Computed values

Calculations on gaseous GaO (name: gallium monoxide) with B2GP-PLYP-D3(BJ)//ωB97X-D3(BJ) yield an adiabatic electron affinity of 2.75 eV.
Calculations on gaseous C2H3O (SMILES [CH]1CO1) with ωB97M-V//ωB97X-D3(BJ) (remark: not checked against measurements) yield an adiabatic electron affinity of 0.50 eV.
With B2GP-PLYP-D3(BJ)//ωB97X-D3(BJ), we obtain for gaseous SiH2Et (name: ethyldihydridosilicon) an adiabatic electron affinity of 1.08 eV.
Calculations on gaseous ZnEt(OSiMe3) (name: ethyl(trimethylsiloxo)zinc) with PBE0-D3(BJ)//ωB97X-D3(BJ) (remark: not checked against measurements; the ion is at best metastable) yield an adiabatic electron affinity of 0.02 eV and an anion vertical detachment energy of 1.07 eV.
Calculations on gaseous H2CN (name: methaniminyl radical) with CCSD(T)//ωB97X-D3(BJ) yield an adiabatic electron affinity of 0.49 eV.
Calculations on gaseous GaH2(NHMe) (name: dihydrido(methylamido)gallium) with PBE0-D3(BJ)//ωB97X-D3(BJ) (remark: not checked against measurements; the ion is at best metastable) yield an adiabatic electron affinity of -0.07 eV and an anion vertical detachment energy of 0.66 eV.
With PBE0-D3(BJ)//ωB97X-D3(BJ), we obtain for gaseous SnH3(SiMe3) (name: trihydrido(trimethylsilyl)tin) (remark: not checked against measurements; the ion is at best metastable) an adiabatic electron affinity of -0.33 eV and an anion vertical detachment energy of 0.87 eV.
Calculations on gaseous SiH2(C2H4) (name: (ethylene)dihydridosilicon) with PBE0-D3(BJ)//ωB97X-D3(BJ) (remark: not checked against measurements; the ion is at best metastable) yield an adiabatic electron affinity (the anion is rearranged) of -0.41 eV and an anion vertical detachment energy (the anion is rearranged) of 1.23 eV.
Calculations on gaseous ZnH(OEt) (name: ethoxohydridozinc) with CCSD(T)//ωB97X-D3(BJ) (remark: not checked against measurements; the ion is at best metastable) yield an adiabatic electron affinity of -0.09 eV and an anion vertical detachment energy of 0.83 eV.
Calculations on gaseous WF5(NMe3) (name: pentafluoro(trimethylamine)tungsten) with ωB97M-V//ωB97X-D3(BJ) (remark: not checked against measurements) yield an adiabatic electron affinity of 1.77 eV.
With ωB97M-V//ωB97X-D3(BJ), we obtain for gaseous SbCl(NHMe) (name: chloro(methylamido)antimony) (remark: not checked against measurements) an adiabatic electron affinity of 1.54 eV.
Calculations on gaseous AlCl2(NCMe) (name: (acetonitrile)dichloroaluminium) with ωB97M-V//ωB97X-D3(BJ) (remark: not checked against measurements) yield an adiabatic electron affinity (the anion is in loosely held pieces) of 2.14 eV.
With CCSD(T)//ωB97X-D3(BJ), we obtain for gaseous BMe2(OAc) (name: (acetato)dimethylborane) (remark: not checked against measurements; the ion is at best metastable; a dipole-bound anion wouldn't show in this basis) an adiabatic electron affinity of -0.30 eV.
Calculations on gaseous Ru(PH3) (name: (phosphine)ruthenium) with B2GP-PLYP-D3(BJ)//ωB97X-D3(BJ) (remark: not checked against measurements; a species has a lower, rearranged form; a ground state's spin is unsure) yield an adiabatic electron affinity of 0.59 eV.
Calculations on gaseous TiCl3(OMe) (name: trichloro(methoxo)titanium) with CCSD(T)//ωB97X-D3(BJ) (remark: not checked against measurements; a large triples correction) yield an adiabatic electron affinity of 2.07 eV and an anion vertical detachment energy of 2.65 eV.
Calculations on gaseous CH2FBr (name: bromofluoromethane) with r2SCAN-D4//ωB97X-D3(BJ) (remark: not checked against measurements) yield an adiabatic electron affinity (the anion is in loosely held pieces) of 0.78 eV and an anion vertical detachment energy (the anion is in loosely held pieces) of 3.37 eV.